Simulation summary

[RPBE on r²SCAN+rVV10 geometries] one Pd atom on defect-free freestanding single-layer 1T-HfS2 (remark: the same calculation in r2SCAN+rVV10 missed its lab check): E_ads at the most favorable site, referenced to the isolated atom, positive for binding = 2.50 eV
[transition-state theory on rev-vdW-DF2//r²SCAN+rVV10] dehydrated surface of amorphous SiO2 bearing strained, exposed Si centers and 1.4 free OH groups per square nanometer, reaction PH3 → PH2* + H* (opening one of the surface's Si-O bonds), at a gas pressure of 10 Pa, in a 1.45 nm² simulation cell (remark: this method missed its lab check on sticking probabilities; one patch of a glass that a learned potential made; the product can fall back, so it assumes a further step that takes 1 s; the slab has a lower form; with estimated vibrations): log10 of the site-normalized net reaction rate in s⁻¹ at 150 °C, with competing channels neglected = -5.9, log10 of the site-normalized net reaction rate in s⁻¹ at 250 °C, with competing channels neglected = -6.6, log10 of the site-normalized net reaction rate in s⁻¹ at 350 °C, with competing channels neglected = -7.3, log10 of the site-normalized net reaction rate in s⁻¹ at 450 °C, with competing channels neglected = -7.8
[r²SCAN + Boltzmann transport] Co/Si-terminated B20 CoSi(210) with a flat, clean surface, cut with its top layer 0.18 Å above the next (Co/Si) layer, termination variant 1, primitive surface cell (remark: this method missed its lab check on pure metals; leaves out conduction by topological surface states; a lower electronic state was found but not used): surface diffuseness 1 − p (0 = fully specular) = 0.301, direction-averaged (ρ − ρ_bulk)·d per surface of a thick film = 63.45 μΩ cm nm, Δρ·d per surface, thick-film limit, I ∥ [001] = 30.83 μΩ cm nm, Δρ·d per surface, thick-film limit, I ∥ [1-20] = 95.75 μΩ cm nm, unrelaxed 1 − p, with p the Fuchs specularity parameter (0 for specular reflection) = 0.282, dρ/d(1/t) per surface in the thick-film limit for specularity parameter p = 0 = 210.58 μΩ cm nm
[rev-vdW-DF2] NiI* → Ni* + I* on NiSi(111) (Ni/Si termination) (remark: this method missed its lab check): transition-state energy relative to the adsorbed reactant = 0.42 eV
[DFT-LDA] wurtzite AlN alloyed with Dy at 33.3% of the cation sites, relaxed lattice parameters and positions (zero stress), one Al32Dy16N48 SQS, no configurational averaging: longitudinal wave velocity along the c axis at constant electric displacement = 6.72 km s⁻¹
[HSE06 hybrid DFT] zinc-blende CdTe (F-43m), Pt on Cd's site: zero-phonon line for hole capture in charge state -1 = 0.99 eV, lattice reorganization energy λ (h⁺ capture, initial q = -1) = 0.23 eV, average phonon energy for hole capture in charge state -1 = 11 meV, lower limit of the Huang-Rhys parameter for hole capture at q = -1 = 20.1, classical barrier ΔEb for non-radiative hole capture in the -1 charge state = 0.63 eV, luminescence band maximum for radiative capture of a hole by the defect with charge -1 = 0.76 eV
[ωB97M-V//ωB97X-D3(BJ)] the gas-phase dissociation AlMe(nBu) → AlMe + nBu (remark: not checked against measurements): bond strength (BDE, 0 K) = 1.56 eV
[r²SCAN+rVV10] freestanding (011)-oriented ZrO2 thin film 8 cation layers thick, cut from the ferroelectric orthorhombic Pca2_1 phase, polarization along c, 2 OH⁻ adsorbed on the positive surface and 2 H⁺ on the negative surface per 38 Å² cell (remark: not checked against measurements; sensitive to the arrangement of H; the k-mesh can miss a band edge): EA (bulk band edge, positive polar face) = 1.48 eV, EA (bulk band edge, negative polar face) = 0.92 eV
[harmonic transition-state theory on rev-vdW-DF2] reaction Ni(acac)2* → Ni(CH3C(O)CC(CH3)O)(acac)* + H* on Al/Ni-terminated NiAl(110) precovered with 12.2 Al per nm², 1.64 nm² cell, acac: acetylacetonate (remark: this method missed its lab check on clean surfaces' barriers; an adsorbed state may be short-lived; may be too fast, as any rise to the separated fragments isn't counted): log10 of the forward rate constant in s⁻¹ at 200 °C = 0.9, log10 of the forward rate constant in s⁻¹ at 300 °C = 3.1, log10 of the forward rate constant in s⁻¹ at 400 °C = 4.6
[PBEsol ΔSCF on r²SCAN+rVV10 geometries] Ru(0001)-(2×2) with 0.25 ML of O in hcp sites, Si atom (bonded to 2 H and 2 I, and to O of the surface) of intact adsorbed SiH2I2, surface coverage 0.99 nm⁻² (remark: its lab check passed, but had no case like this; at best metastable, as a reacted form is lower): EB(Si 2p3/2) (EF = 0, calibrated to one experimental line) = 100.52 eV
[ωB97M-V/SMD//B3LYP-D4 with 12 explicit outer waters] aqueous [Ga(C2O4)2(H2O)2]⁻, octahedral, singlet, ligand bound by 4 carboxyl O; ligand, in any protonation state: oxalate: total charge on the outer waters from IAO population analysis = -0.01 e
[RPBE ΔSCF on r²SCAN+rVV10 geometries] clean C54-TiSi2(001), Cl atom (bonded to Ti of the surface; one of 2 alike) of reacted Cl2 (split into 2 × Cl (on Ti)), surface coverage 0.64 nm⁻² (remark: not checked against measurements; the thin slab distorts; the surface is metastable, as it has a lower form; other products may be lower): ΔEB(Cl 2p3/2) vs. Cl bonded to Cl in Cl2(g), Φ of the adsorbate-free surface added = -6.10 eV
[ωB97M-V//ωB97X-D3(BJ)] gaseous NiH(acac), name: (acetylacetonato)hydridonickel (remark: not checked against measurements): adiabatic ionization energy = 8.37 eV, vertical first electron affinity = 0.72 eV, adiabatic electron affinity (AEA) = 1.25 eV, anion vertical electron detachment energy (VEDE) = 1.48 eV
[r2SCAN meta-GGA] an extra W atom in amorphous Ni50Ta50, relaxed from the largest voids, mean over sites (remark: this method missed its lab check; a learned potential made the glass; single hops understate the barrier to diffusion): Em of the easiest single hop = 1.48 eV
[ωB97M-V//ωB97X-D3(BJ)] gas-phase dissociation [(AlF3)2]⁺ → AlF3⁺ + AlF3 (remark: not checked against measurements; unsure, as CCSD(T) disagrees): dissociation energy at 0 K = 2.67 eV
[r²SCAN+rVV10] Cu(111) (clean surface), reaction Hf(NO3)4 → HfN4O12* (with its ring open) at a full inhibitor layer of butanethiol (bound by BuSH → C4H9S* + ½ H2; 6.1 per nm²), 1.48 nm² supercell (remark: a surface atom is drawn up, over an unknown barrier; an unconfirmed saddle): dTS(N–O), reacting atoms = 2.03 Å, dTS(N–Cu), reacting atoms = 2.75 Å, dTS(O–Cu), reacting atoms = 3.63 Å